MnGe4 (Im-3m) by DFT-LDA => magnetic moment 0.52 μ_B/atom